hexagonal GaN, phosphorus-for-nitrogen substitution (PN), charge 0, C3v symmetry, atom: the defect's P, with 4 Ga as neighbours by r2SCAN => Einstein wavenumber ν̃_E in the stiffest direction with the remaining atoms held fixed 445 cm^-1, Einstein-oscillator wavenumber ν̃_E for one atom vibrating along its second-stiffest axis in an otherwise rigid lattice 439 cm^-1, single-atom vibrational frequency in the softest direction with all other atoms frozen 437 cm^-1
α-quartz SiO₂ in P3₂21, oxygen–oxygen complex (Oᵢ–Oᵢ), charge -2, C1 symmetry, atom: the other of the defect's two O, with 1 O and 1 Si as neighbours by r2SCAN (remark: further local modes may be missing) => Einstein wavenumber ν̃_E in the stiffest direction with the remaining atoms held fixed 712 cm^-1, Einstein-oscillator wavenumber ν̃_E for one atom vibrating along its second-stiffest axis in an otherwise rigid lattice 610 cm^-1, single-atom vibrational frequency in the softest direction with all other atoms frozen 383 cm^-1
monoclinic HfO2 in P21/c, B on Hf's site, charge -1, C1 symmetry, atom: the defect's B, with 3 O and 1 Hf as neighbours by r2SCAN => Einstein wavenumber ν̃_E in the stiffest direction with the remaining atoms held fixed 1137 cm^-1, Einstein-oscillator wavenumber ν̃_E for one atom vibrating along its second-stiffest axis in an otherwise rigid lattice 973 cm^-1, single-atom vibrational frequency in the softest direction with all other atoms frozen 637 cm^-1
4H-SiC in P6₃mc, germanium–fluorine complex (GeSi–FC), 4H polytype, charge +3, Cs symmetry, atom: the defect's F, with 3 Si as neighbours by r2SCAN => Einstein wavenumber ν̃_E in the stiffest direction with the remaining atoms held fixed 279 cm^-1, Einstein-oscillator wavenumber ν̃_E for one atom vibrating along its second-stiffest axis in an otherwise rigid lattice 241 cm^-1, single-atom vibrational frequency in the softest direction with all other atoms frozen 203 cm^-1
diamond cubic Si, carbon–bismuth complex (CSi–BiSi), charge -1, Cs but nearly C3v symmetry, atom: the defect's C, with 3 Si as neighbours by r2SCAN => Einstein wavenumber ν̃_E in the stiffest direction with the remaining atoms held fixed 694 cm^-1, Einstein-oscillator wavenumber ν̃_E for one atom vibrating along its second-stiffest axis in an otherwise rigid lattice 672 cm^-1, single-atom vibrational frequency in the softest direction with all other atoms frozen 287 cm^-1
β-Si3N4 in P63/m, Mg on Si's site next to O on N's site, charge -1, Cs symmetry, atom: the defect's O, with 2 Si and 1 Mg as neighbours by HSE06 at r2SCAN's lattice => Einstein wavenumber ν̃_E in the stiffest direction with the remaining atoms held fixed 789 cm^-1
α-Al2O3 in R-3c, C on O's site next to interstitial H, charge +1, C1 symmetry, atom: the defect's C, with 1 H, 1 O and 4 Al as neighbours by r2SCAN => Einstein wavenumber ν̃_E in the stiffest direction with the remaining atoms held fixed 1076 cm^-1, Einstein-oscillator wavenumber ν̃_E for one atom vibrating along its second-stiffest axis in an otherwise rigid lattice 756 cm^-1, single-atom vibrational frequency in the softest direction with all other atoms frozen 476 cm^-1